{"compound": "HZO", "space_group": "Pc", "system": "oxygen divacancy (v_O–v_O), on the O site with 2 Hf + 2 Zr neighbours at a mean 2.19 Å and the O site with 2 Hf + 2 Zr neighbours at a mean 2.19 Å, net spin 1 μB at charge -1 and 0 μB at charge -2, in a metastable form at charge -2", "method": "DD-r2SCAN", "remark": "one charge is never the lowest (negative U)", "mass-weighted atomic displacement between the relaxed -1 and -2 charge states [amu^½ Å]": 2.03, "largest shift in atomic position between the relaxed -1 and -2 charge states [Å]": 0.13}
{"compound": "cubic indium oxide", "system": "Au incorporated on the In sublattice (Au_In), on the In site with 6 O neighbours at a mean 2.19 Å, net spin 1 μB at charge +1 and 0 μB at charge 0, in a metastable form at charge +1", "method": "HSE06", "remark": "one charge is never the lowest (negative U)", "mass-weighted atomic displacement between the relaxed +1 and 0 charge states [amu^½ Å]": 2.77, "largest shift in atomic position between the relaxed +1 and 0 charge states [Å]": 0.27}
{"compound": "α-quartz silica", "space_group": "P3_221", "system": "H–vacancy defect pair (H_i–v_Si), net spin 1 μB at charge -2 and 0 μB at charge -3, in a metastable form at charge -2", "method": "HISS", "remark": "one charge is never the lowest (negative U); an unsure charge correction", "mass-weighted atomic displacement between the relaxed -2 and -3 charge states [amu^½ Å]": 2.43, "largest shift in atomic position between the relaxed -2 and -3 charge states [Å]": 0.25}
{"compound": "β-gallium oxide", "space_group": "C2/m", "system": "vacancy–S defect pair (v_Ga–S_O), on the Ga site with 4 O neighbours at a mean 1.84 Å and the O site with 3 Ga neighbours at a mean 1.87 Å, net spin 1 μB at charge 0 and 0 μB at charge -1", "method": "HISS", "remark": "the same atoms are lower as another defect", "mass-weighted atomic displacement between the relaxed 0 and -1 charge states [amu^½ Å]": 3.62, "largest shift in atomic position between the relaxed 0 and -1 charge states [Å]": 0.31}
{"compound": "4H-silicon carbide", "space_group": "P6_3mc", "system": "Mg–B defect pair (Mg_Si–B_Si), on the quasi-cubic site of Si and the quasi-cubic site of Si, net spin 2 μB at charge +1 and 3 μB at charge 0", "method": "DD-r2SCAN", "remark": "the spin is unsure", "mass-weighted atomic displacement between the relaxed +1 and 0 charge states [amu^½ Å]": 1.54, "largest shift in atomic position between the relaxed +1 and 0 charge states [Å]": 0.25}
{"compound": "C", "space_group": "Fd-3m", "system": "Pt on C's site, net spin 1 μB at charge +1 and 0 μB at charge 0", "method": "r2SCAN", "remark": "the spin is unsure", "mass-weighted atomic displacement between the relaxed +1 and 0 charge states [amu^½ Å]": 2.53, "largest shift in atomic position between the relaxed +1 and 0 charge states [Å]": 0.16}
{"compound": "anatase (titanium dioxide)", "system": "Cr incorporated on the Ti sublattice (Cr_Ti), net spin 1 μB at charge +1 and 2 μB at charge 0", "method": "DD-r2SCAN", "mass-weighted atomic displacement between the relaxed +1 and 0 charge states [amu^½ Å]": 2.57, "largest shift in atomic position between the relaxed +1 and 0 charge states [Å]": 0.23}
{"compound": "hexagonal lanthanum oxide", "space_group": "P-3m1", "system": "Cr incorporated on the La sublattice (Cr_La), net spin 3 μB at charge 0 and 4 μB at charge -1", "method": "DD-r2SCAN", "mass-weighted atomic displacement between the relaxed 0 and -1 charge states [amu^½ Å]": 9.09, "largest shift in atomic position between the relaxed 0 and -1 charge states [Å]": 0.89}